{"formula": "Ni3In", "sg": "Pm-3m", "case": "+1.2% uniaxial strain along [001]", "xc": "DFT-HSE06", "remark": "without LO-TO splitting", "top zone-centre optical mode [1/cm]": 252}
{"formula": "Mg-Hf-Ni-Pd compound Mg₃Hf₃NiPd₅", "sg": "Cmm2", "case": "at p = 4 GPa", "xc": "DFT-PBEsol", "remark": "without LO-TO splitting", "top zone-centre optical mode [1/cm]": 290}
{"formula": "Al2NP", "sg": "P3m1", "case": "at 3 GPa", "xc": "DFT-PBEsol", "remark": "without LO-TO splitting", "top zone-centre optical mode [1/cm]": 738}
{"formula": "W-Ir-Rh compound W₂IrRh", "sg": "P4/mmm", "xc": "PET-OMat-S (machine-learned potential)", "remark": "without LO-TO splitting", "top zone-centre optical mode [1/cm]": 187}
{"formula": "rubidium lead cadmium telluride (Rb₂PbCd₂Te₄)", "sg": "C2/m", "xc": "PET-MAD-S 1.6 (machine-learned potential)", "remark": "without LO-TO splitting", "top zone-centre optical mode [1/cm]": 160}
{"formula": "B₇P₂As₃Sb₂", "sg": "R3m", "case": "ε_biax = +1.2% in the (112̄0) plane", "xc": "DFT-PBEsol", "remark": "without LO-TO splitting", "top zone-centre optical mode [1/cm]": 756}
{"formula": "Sc2SiTe", "sg": "R-3m", "case": "+1% biaxial strain in the (10-10) plane", "xc": "DFT-HSE06", "remark": "without LO-TO splitting", "top zone-centre optical mode [1/cm]": 317}
{"formula": "Sc₂SeS", "sg": "R3m", "xc": "DFT-HSE06", "remark": "without LO-TO splitting", "top zone-centre optical mode [1/cm]": 353}